Simulation summary

MACE-MPA-0 (machine-learned potential) run on CrCl₃, 2D sheet, +2% biaxial strain in its plane finished: softest optical mode frequency at q = 0 (negative if unstable) = 95.13 cm^-1
PET-OMat-S (machine-learned potential) run on TaSe₂, 2D sheet, -1% biaxial strain in its plane finished: softest optical mode frequency at q = 0 (negative if unstable) = 137.0 cm^-1